DFT results

## IrAl (CsCl prototype), Σ3 (112)[1-10] symmetric tilt grain boundary, Ru on Ir site, segregation site: most compressed Ir, boundary area per solute atom = 0.88 nm²
r²SCAN results
remark: not checked against measurements
E_seg relative to a substitutional site in bulk IrAl (negative if bound): 0.17 eV